Computed values

## antiperovskite Sr3SnO in Pm-3m
HSE12 results
calculated band gap: 0.38 eV

## Be<sub>3</sub>Ba<sub>3</sub>AsP<sub>2</sub>H<sub>3</sub> in R3
GW (G0W0@HSE06) results
calculated band gap: 2.46 eV